We ran r²SCAN on hexagonal SrPd4B (P6/mmm, no. 191) and found that its formation energy is -0.55 eV/atom.

We ran r²SCAN on HfZr3Pd2 (P4mm) and found that its formation energy is -0.45 eV/atom.

We ran r²SCAN on monoclinic gadolinium oxyhydroxide (P21/m, no. 11) and found that its formation energy is -2.78 eV/atom.

When monoclinic zirconium pyroarsenate (P21/c, no. 14) is calculated with r²SCAN, the formation energy is -2.04 eV/atom.

We ran optB86b-vdW on delafossite-type NdCuO2 and found that its formation energy is -2.36 eV/atom.

When tetragonal RhHfTe (P4/nmm, no. 129) is calculated with r²SCAN, the formation energy is -0.69 eV/atom.

We ran r²SCAN+rVV10 on verbeekite (palladium diselenide) and found that its formation energy is -0.33 eV/atom.

We ran r²SCAN on orthorhombic Fe3AlSi2P (Pmma, no. 51) and found that its formation energy is -0.29 eV/atom.